DFT results

crystal  space group  system  theory  calculated widest gap near the Fermi level [eV]  calculated gap between filled and empty levels [eV]
Mg5ZnO6  R32  Cd substituting for Zn, 1 in 4  r2SCAN+SOC  3.213  3.213